| compound | case | functional | remark | shift of the vacuum level from the unmodified surface (against the potential deep in the slab) [eV] |
|---|---|---|---|---|
| hydroxylated monoclinic-phase HfO₂(1̄11) with 2.3 terminal OH/nm² and 2.3 bridging OH/nm², after adsorbing 6.1 HF/nm² | in-plane supercell area: 1.31 nm2 | r2SCAN+rVV10 | a rebuilt layer, which a real surface needn't reach | 0.19 |